{"compound": "bare (101̄0) face of beta-Si₃N₄", "system": "S atom (bonded to 2 H, and to Si of the surface) of intact adsorbed H2S, at a coverage of 0.76/nm²", "method": "r2SCAN on r2SCAN+rVV10 geometries", "remark": "less sure, as electrons probably drifted into a level that the hole pulls down", "S Bader charge (core-hole state, incl. hole charge) [e]": -0.13, "change in adsorbate Bader electron population from the ground state to the core-hole state (overestimates electron transfer)": 0.29}
{"compound": "isolated Mg adatom on α-cristobalite SiO₂ (101) at 4.9 F per nm²", "system": "without surface reaction", "method": "HSE06+D3(BJ)//r2SCAN+rVV10", "remark": "the same calculation in r2SCAN+rVV10 missed its lab check", "E_bind vs. free atom (> 0 if bound) [eV]": 0.26}
{"compound": "monoclinic HfO₂", "space_group": "P2₁/c, no. 14", "system": "pair made of a lanthanum-for-hafnium substitution and a tungsten-for-hafnium substitution (LaHf–WHf), charge +2, spin 1/2, about C1 symmetry, nucleus: Hf with 7 O at 2.00 to 2.57 Å, 2.19 Å from the atom with the most spin", "method": "HSE", "remark": "the isotropic part lacks core polarization", "¹⁷⁷Hf HFC principal value A_ii (lowest in magnitude) [MHz]": -24.6, "¹⁷⁷Hf A-tensor eigenvalue of intermediate magnitude [MHz]": -26.5, "hafnium-177 hyperfine interaction tensor eigenvalue farthest from zero [MHz]": -28.2}
{"compound": "AlH(CH₃)₂* ⟶ AlH(CH₃)* + CH₃* on Al/Rh-terminated RhAl(110) with a prior CH₃ areal density of 7.9 per nm²", "system": "cell cross-section 1.01 nm^2", "method": "RPBE//rev-vdW-DF2", "remark": "this method puts whole depositions too far uphill; the surface itself rearranges; the layer rearranges into a higher form than its reference, and a lower one may exist", "ΔE_r (each adsorbed species calculated separately) [eV]": 1.46}